HSE06 hybrid DFT run on C9H7Mo2N7O6 (space group No. 2) finished: calculated bandgap = 3.00 eV
r²SCAN+U run on K3Sc2MoO6 (space group No. 12) finished: effective mass of electrons = 1.40 m_e